Calculated properties

r2SCAN+D4 gives Al2In2N3As [No. 35] (in the Ga2Al2N3As lattice) a computed E_gap of 0.00 eV.
rVV10 predicts that Pt2ZrSSe5 [No. 156] (uniaxial strain ∥ [0001]: +1.5%) has a computed E_gap of 0.00 eV.